{"compound": "atomic N adsorbed on dried amorphous SiO2, with strained, exposed Si and 1.4 free OH per nm²", "system": "at an adsorbate coverage of 0.69 per square nanometre", "method": "HSE06-D3//r2SCAN+rVV10", "remark": "the same calculation in r2SCAN+rVV10 missed its lab check; one small patch, and a learned potential made the glass; the surface is metastable, as it has a lower form; a bond of the surface opens", "adsorption energy, defined as E(adsorbate/surface) − E(surface) − E(free adsorbate) [eV]": -1.84, "Ead referenced to 0.5 N₂ [eV]": 3.07}